DFT results

LiCa4Sc3 (space group Cmmm)
functional: r2SCAN meta-GGA
K$_0$: 25 GPa

Zr$_3$Ni$_4$Ge$_4$ (space group Immm)
functional: MACE-MPA-0 (machine-learned potential)
K$_0$: 159 GPa

Co$_2$PdPtNi$_8$ (space group C2/m)
functional: r2SCAN meta-GGA
K$_0$: 208 GPa

Sc3Ga5N8 (space group I-4m2)
functional: MACE-MPA-0+D3(BJ) (machine-learned potential)
K$_0$: 148 GPa

Y$_2$ScZr$_3$N$_6$ (space group C2/m)
functional: GGA-PBEsol
K$_0$: 224 GPa

CoNi5Al9 (space group R3)
functional: PET-OMat-S (machine-learned potential)
K$_0$: 133 GPa

Ca$_2$Au$_6$Sb (space group P$\bar{3}$m1)
functional: GGA-PBEsol
K$_0$: 92 GPa

Co$_2$NiPt$_7$Pd$_2$ (space group I4mm)
functional: EAM (force field)
K$_0$: 254 GPa

MnFe$_2$Co$_8$Ni (space group Cmm2)
functional: MACE-MPA-0 (machine-learned potential)
K$_0$: 152 GPa

Fe$_2$Pd$_7$ (space group Fmmm)
functional: GGA-PBEsol
K$_0$: 196 GPa

Hf$_3$ZrPd$_4$Cu$_4$In$_4$ (space group P$\bar{4}$3m)
functional: PET-MAD-S 1.6 (machine-learned potential)
K$_0$: 131 GPa

Ca$_3$Pd$_2$In$_3$Ge (space group P$\bar{6}$2m)
functional: GGA-PBEsol
K$_0$: 62 GPa

ordered Ag$_2$Te$_{0.5}$S$_{2.5}$ (space group I4/m)
functional: PET-OMat-S (machine-learned potential)
K$_0$: 58 GPa

TaV$_5$C$_4$ (space group C2/m)
functional: GGA-PBEsol
K$_0$: 248 GPa

Ca$_3$In$_3$Sn$_2$ (space group Cmcm)
functional: GGA-PBEsol
K$_0$: 42 GPa

Sr$_3$Ir$_2$Ga$_4$ (space group C2/m)
functional: PET-OMat-S (machine-learned potential)
K$_0$: 47 GPa

Cd$_4$HgS$_3$Se$_2$ (space group R3m)
functional: Stillinger-Weber (force field)
K$_0$: 59 GPa

CsGaBiH (space group P3m1)
functional: MACE-MPA-0 (machine-learned potential)
K$_0$: 24 GPa

Rb$_2$LiAlF$_6$ (space group P$\bar{3}$m1)
functional: SevenNet-l3i5 (machine-learned potential)
K$_0$: 22 GPa

MnVB$_6$ (space group Cm)
functional: GGA-PBEsol
K$_0$: 278 GPa

MgBeCd$_2$Te$_4$ (space group Cm)
functional: PET-OMat-S (machine-learned potential)
K$_0$: 38 GPa

HfZrPd4In2 (space group P-6m2)
functional: PET-MAD-S 1.6 (machine-learned potential)
K$_0$: 138 GPa

Mg$_2$Cd$_2$S$_3$Se (space group P4/mmm)
functional: PET-OMat-S (machine-learned potential)
K$_0$: 68 GPa

MoSi$_3$C$_4$ (space group Pmm2)
functional: PET-MAD-S 1.6 (machine-learned potential)
K$_0$: 210 GPa

ZrTi3Pt4Pd8 (space group I4/mmm)
functional: PET-OMAD-S (machine-learned potential)
K$_0$: 201 GPa

HgSn3SbP (space group P21/m)
functional: SevenNet-l3i5 (machine-learned potential)
K$_0$: 24 GPa

Ba3SrO4 (space group Cmmm)
functional: MACE-MPA-0 (machine-learned potential)
K$_0$: 68 GPa

Sc$_4$TiO$_4$Se$_4$ (space group C2/m)
functional: MACE-MPA-0 (machine-learned potential)
K$_0$: 80 GPa

Cs$_4$CuNi$_3$As$_4$ (space group P1)
functional: PET-OMat-S (machine-learned potential)
K$_0$: 21 GPa

Mg$_2$TeCl$_2$ (space group C2/m)
functional: MACE-MPA-0+D3(BJ) (machine-learned potential)
K$_0$: 26 GPa

ordered ZrSe$_{0.5}$Te$_{1.5}$ (space group P$\bar{3}$m1)
functional: rVV10
K$_0$: 29 GPa

Ga2Al3Sb2P3 (space group Cm)
functional: MACE-MPA-0 (machine-learned potential)
K$_0$: 72 GPa